AlHfO2(BO3) (P-1); r2SCAN meta-GGA; cell volume per atom 9.7 Å3/atom
La2AlWN5 (P21/c); r2SCAN meta-GGA; mass density 6.19 g/cc; energy above the convex hull of competing phases 50 meV/atom; E_coh 6.23 eV atom⁻¹